α-cristobalite SiO₂(101) slab bearing 4.9 single silanols (≡Si-OH) per square nanometer of surface, band of the antisymmetric Hf-O stretch of O bonded to C and Hf (one mode per cell) at the reacting site after the step O-H* + Hf(OMe)4 → O-Hf(OMe)3* + MeOH, computational cell 1.6 nm² in area; r²SCAN+rVV10 (remark: the product may have lower forms; less sure, as it couples to atoms that were held); assigned motion's contribution to the vibrational band 77 %